{"formula": "gas-phase electron-impact dissociative ionization e + IrOF → IrO⁺ + F + 2e", "xc": "PBE0-D3(BJ)//ωB97X-D3(BJ)", "remark": "not checked against measurements", "thermochemical reaction threshold ΔE(0 K) [eV]": 14.28}